Simulation summary

Task: estimate the PBEsol result for IrTa (Pmma).
Answer: theoretical band gap 0.0 eV

Q: What does r²SCAN give for the (11-20) face of Ag3Pt (R-3m) (thickness t = 5.6 Å)?
A: The theoretical band gap is 0.0 eV.